First-principles data

According to ωB97X-D3(BJ), gaseous Hf(SH)2⁺ (doublet, cation of: bis(sulfanyl)hafnium) has a shortest Hf–S bond length (central atom to ligand) of 2.313 angstrom, a maximum Hf–S distance (central atom to ligand) of 2.329 angstrom and a θ_S-Hf-S of 103 °.

According to DD-PBE0 on HSE06 geometries, B on Ga's site in wurtzite GaN (P63mc) (charge +1, spin 1/2, about C3v symmetry, nucleus: Ga with 4 N at 1.95 Å, 2.96 Å from the atom with the most spin) (remark: the isotropic part lacks core polarization) has a ⁶⁹Ga isotropic hyperfine coupling of -5.14 MHz and a dipolar hyperfine coupling T(⁶⁹Ga) (A∥ = A_iso + 2T) of 0.33 MHz.